Computed values

PBEsol gives cubic BaF2 [Fm-3m] a lattice parameter a of 6.131 Å, a theoretical density of 5.054 g/cm^3, a nearest-neighbor distance averaged over all atoms of 2.655 Å, a minimum first-shell distance around F of 2.655 Å and a distance from fluorine to the furthest atom in its first coordination sphere of 2.655 Å. Experiment gives it a = 6.2 Å (cubic, 300 K) and a density of 4.89 g/cm³ (printed as specific gravity).
r2SCAN predicts that ordered Si<sub>0.5</sub>Sn<sub>0.5</sub> [Fmmm] (ε<sub>biax</sub> = +0.8% in the (010) plane) has a lattice parameter a of 4.194 Å, a lattice parameter b of 9.899 Å, a c-axis length of 11.08 Å, a theoretical density of 4.238 g/cm^3, a nearest-neighbor distance averaged over all atoms of 2.531 Å and a minimum first-shell distance around Si of 2.432 Å.
r2SCAN gives Al<sub>5</sub>C<sub>3</sub>N [P6<sub>3</sub>mc] a lattice parameter a of 3.289 Å, a c-axis length of 21.68 Å, a theoretical density of 3.023 g/cm^3 and a nearest-neighbor distance averaged over all atoms of 1.922 Å. Experiment gives it a = 3.287, c = 21.59 Å (hexagonal) and a density of 3.039 g/cm³ (X-ray density, X-ray diffraction).
r2SCAN predicts that Al [Fm-3m] (-3.6% [111] uniaxial strain) (remark: doubtful: the k-mesh, or the interpolation on it, may be too coarse) has a lattice parameter a of 3.969 Å, a theoretical density of 2.870 g/cm^3, a nearest-neighbor distance averaged over all atoms of 2.765 Å, a minimum first-shell distance around Al of 2.765 Å, a distance from aluminum to the furthest atom in its first coordination sphere of 2.848 Å and an average transverse strain of 0.824 %. Experimentally, unstrained Al (Fm-3m) has a = 4.05 Å (pure aluminum). Experimentally, unstrained Al (cubic, Fm-3m) has a density of 2.7 g/cm³ (293 K).